Simulation summary

compound; system; functional; remark; result
gaseous AlMe(O2CH); name: (formato)(methyl)aluminium; binary-encounter-Bethe (BEB) theory on G0W0 levels//ωB97X-D3(BJ); this method missed its lab check; maximum total EI cross section 11.2 Å²
gaseous RuCpCl(CO)2; name: dicarbonylchloro(cyclopentadienyl)ruthenium; binary-encounter-Bethe (BEB) theory on G0W0 levels//ωB97X-D3(BJ); not checked against measurements; "maximum total EI cross section 27.1 Å²; peak position of the electron-impact ionization cross section 76 eV"
gaseous PdF4; name: palladium tetrafluoride; binary-encounter-Bethe (BEB) theory on G0W0 levels//ωB97X-D3(BJ); not checked against measurements; "maximum total EI cross section 9.53 Å²; peak position of the electron-impact ionization cross section 114 eV"
gaseous Zn(tBu); name: (tert-butyl)zinc; binary-encounter-Bethe (BEB) theory on Hartree-Fock orbitals with an ωB97M-V threshold; this method missed its lab check; maximum total EI cross section 14.2 Å²
gaseous GaMeBr; name: bromo(methyl)gallium; binary-encounter-Bethe (BEB) theory on Hartree-Fock orbitals with an ωB97M-V threshold; this method missed its lab check; maximum total EI cross section 10.2 Å²
gaseous PCl2(OtBu); name: (tert-butoxy)dichlorophosphine; binary-encounter-Bethe (BEB) theory on G0W0 levels//ωB97X-D3(BJ); this method missed its lab check; maximum total EI cross section 23.0 Å²
gaseous ZrCl3Br; name: bromotrichlorozirconium; binary-encounter-Bethe (BEB) theory on G0W0 levels//ωB97X-D3(BJ); not checked against measurements; "maximum total EI cross section 18.1 Å²; peak position of the electron-impact ionization cross section 68 eV"
gaseous SiMe3(OEt); name: ethoxytrimethylsilane; binary-encounter-Bethe (BEB) theory on G0W0 levels//ωB97X-D3(BJ); this method missed its lab check; maximum total EI cross section 20.5 Å²
gaseous Zn(MeCp); name: (methylcyclopentadienyl)zinc; binary-encounter-Bethe (BEB) theory on G0W0 levels//ωB97X-D3(BJ); this method missed its lab check; maximum total EI cross section 18.0 Å²
gaseous IrF(NH2); name: amidofluoroiridium; binary-encounter-Bethe (BEB) theory on G0W0 levels//ωB97X-D3(BJ); "not checked against measurements; a ground state's spin is unsure"; "maximum total EI cross section 10.7 Å²; peak position of the electron-impact ionization cross section 80 eV"
gaseous SnMe3(CH2Ph); name: (benzyl)trimethyltin; binary-encounter-Bethe (BEB) theory on Hartree-Fock orbitals with an ωB97M-V threshold; this method missed its lab check; maximum total EI cross section 28.0 Å²
gaseous In(OH); name: hydroxoindium; binary-encounter-Bethe (BEB) theory on Hartree-Fock orbitals with an ωB97M-V threshold; this method missed its lab check; maximum total EI cross section 6.04 Å²